{"formula": "CdAuF5", "sg": "#2", "case": "-2.25% (001) biaxial strain", "xc": "DFT-HSE06", "conduction-band effective mass [m_e]": 2.02}